LAK on r²SCAN geometries predicts that an O atom (bonded to 2 In and 1 Ga at 1.91 to 2.07 Å) in am-InGaZnO4 (defect-free, quenched sample 7) (remark: such values missed their lab check; a learned potential made the glass) has an electric quadrupole coupling constant C_Q of the O-17 nucleus of 3.67 MHz. r²SCAN+rVV10 predicts that a 4-atom Ta cluster on bare β-Mo2N(001) (unreacted with the surface) (remark: this method missed its lab check; rests on an intact structure that is metastable against reacting with the surface; the slab's magnetism may be an artefact) has an energy of the heaped or upright form less the flat-lying form of 2.29 eV. HSE06 gives Re on Mo's site in free-standing monolayer MoS2 (2H) under 2% biaxial compression (remark: a charge is only barely stable; such values missed their lab check) a (0/-1) defect level above the top of the valence band of 2.46 eV, a (0/-1) defect level below the bottom of the conduction band of 0.04 eV and a defect level ε(0/-1) with respect to the vacuum level of -3.82 eV. r2SCAN gives an In atom (neighbours O at 2.12, 2.15, 2.16, 2.24, 2.29 and 2.32 Å; nearest metal Ga at 3.02 Å; 2.46 Å from the defect) at interstitial H (charge +1; as a hydroxyl; nearest metals Zn at 2.4 Å, In at 2.5 Å, In at 2.8 Å, Ga at 2.9 Å and Zn at 2.9 Å) in a-In–Ga–Zn–O with cation ratio In:Ga:Zn = 1:3:2 (remark: such values missed their lab check, which had only other elements; a learned potential made the glass) a ¹¹⁵In C_Q of 177 MHz and a quadrupolar asymmetry of 0.85. PBEsol at r²SCAN's lattice gives oxygen at an interstitial site neighboring selenium at a substitutional site in diamond cubic silicon (charge 0, Cs symmetry, local vibrational mode: the highest of 2, an asymmetric Si-O-Si stretch) a vibrational wavenumber in the harmonic approximation using a cell with 64 sites and a single k point of 1064 cm^-1. ωB97M-V//ωB97X-D3(BJ) predicts that gaseous Hf(EtCp)(NMe2)⁻ (anion of: (dimethylamido)(ethylcyclopentadienyl)hafnium) has a ground-state 2S + 1 value of 2. scalar-relativistic CCSD(T) gives the isolated neutral Co–Cd diatomic system (lowest electronic state found, head-on collision, by centre-of-mass energy) (remark: not checked against measurements; less sure, as one determinant describes the pair poorly) a r_min at 30 eV of 1.378 angstrom. transition-state theory on optB88-vdW//r²SCAN+rVV10 gives tricarbonyl(trimethylenemethane)ruthenium adsorbed on a full inhibitor layer of N,N-dimethylaniline (bound by PhNMe2 → C8H10N* + ½ H2; 1.9 per nm²) on clean (0001) facet of Ru (1.57 nm² cell) (remark: not checked against measurements; with estimated vibrations) an Arrhenius activation energy of molecular desorption at 250 °C of 0.56 eV, a log10 of the rate constant for non-dissociative desorption in s⁻¹ at 150 °C of 10.8, a log10 of the rate constant for non-dissociative desorption in s⁻¹ at 250 °C of 12.1 and a log10 of the rate constant for non-dissociative desorption in s⁻¹ at 350 °C of 13.0. rev-vdW-DF2 predicts that cyclo[CH2CH2CH2CHCH]/δ-Ni2Si(100), Ni-terminated (axes b < a < c) has a shortest C-Ni distance (adsorbate C, surface Ni) of 2.09 angstrom and a max. C-C bond length (adsorbate) of 1.54 angstrom. transition-state theory on ωB97M(2)//PBE0-D3(BJ) gives the gas-phase reaction P(NiPr2)3 → PH(NiPr2)2 + iPrN=CMe2 (remark: not checked against measurements) a log10 of the high-pressure-limit unimolecular rate constant k∞ in s⁻¹ at 200 °C of -21.8, a log10 of the high-pressure-limit unimolecular rate constant k∞ in s⁻¹ at 300 °C of -15.6 and a log10 of the high-pressure-limit unimolecular rate constant k∞ in s⁻¹ at 400 °C of -11.1. a mean-field microkinetic model on RPBE//rev-vdW-DF2 (worse than guessing on published processes) gives thermal ALD of Al3Sc on Al/Sc-terminated Al3Sc(111) from Sc(acac)3, then AlH3(N(CH3)3) (doses: 10 Pa for 2 s then 100 Pa for 10 s, with 5 s purges, acac: acetylacetonate) (remark: this model missed its lab check; the model has no sink for the precursor's carbon, so any that stays limits growth; saturation is unsure, as dense layers rebuild the surface; the cycles deposit an excess of the co-reactant's metal; the co-reactant alone keeps depositing its own metal) a net per-cycle Al growth at 100 °C of 19000 atoms/nm², a net per-cycle Sc growth at 100 °C of 0.00 atoms/nm², a net per-cycle Al growth at 200 °C of 1.1e+06 atoms/nm², a net per-cycle Sc growth at 200 °C of 0.00 atoms/nm², a net per-cycle Al growth at 300 °C of 7.8e+06 atoms/nm² and a net per-cycle Sc growth at 300 °C of 0.00 atoms/nm². r²SCAN+rVV10 predicts that the reaction GaBr2* + F* + HBr(g) → GaBr3* + HF(g) at a top Ga atom (originally bonded to 3 F and 2 O) on fluorinated beta-Ga2O3(010), 11.6 F/nm² (1.37 nm² cell) (remark: not checked against measurements; a state may be metastable; the surface is metastable, as it has a lower form) has an energy change on ligand uptake of 0.39 eV. harmonic transition-state theory on RPBE//rev-vdW-DF2 gives the reaction Co(EtCp)* → Co* + (EtCp)* on Al/Co-terminated CoAl(110) (remark: may include the slab's own magnetism; the program warned about an electronic state; DFT didn't follow the whole path) a common logarithm of the rate constant of the back reaction in s⁻¹ per site, at 300 °C and unit coverages of 5.7. ωB97M(2)//PBE0-D3(BJ) gives the gas-phase reaction Al(C2H5)Cl2 → Al(CH2)Cl2 + CH3 (remark: not checked against measurements) a reaction enthalpy ΔrH at T = 298 K of 354.7 kJ mol⁻¹. rev-vdW-DF2 predicts that the surface dissociation step SiI2* + * → SiI* + I* on Ni/Si-terminated NiSi(111) (remark: this method missed its lab check; the saddle has no imaginary mode on a rigid slab; the surface itself rearranges; the barrier may be too low, as DFT didn't follow the whole path) has an apparent activation energy relative to the gas-phase reactant of -2.73 eV. r²SCAN+rVV10 predicts that Zn/V co-doped rocksalt AlN with 16.7% Zn and 8.33% V on the cation sites (stress-free, one quasi-random Al36Zn8V4N48 cell) has a CN_eff(N) of 5.6 and an average bond length lav of N of 2.031 angstrom.